Within optB86b-vdW, TiNi2AuZn2 in P4mm, No. 99 (-2.4% biaxial strain in the (100) plane) is found to have a N(E) within ~0.2 eV of E_F of 0.708 states/eV per atom.
Fe4Cu13Si4 in F-43m was studied in GGA-PBE, where its unit cell dimension a equals 10.34 Å.
LaCuOSe (lanthanum copper oxyselenide) in P4/nmm, No. 129 (-2% uniaxial strain along [100]) was studied in GGA-PBEsol (remark: without LO-TO splitting), where its ω_max(Γ) equals 450 1/cm.
Within GGA-PBEsol, α-quartz silica in P3121, No. 152 (+2.4% biaxial strain in the (0001) plane) is found to have an E_strain of 2.506 meV/atom and a direction-averaged in-plane stress σ_ip (positive for tension) of 1.641 GPa.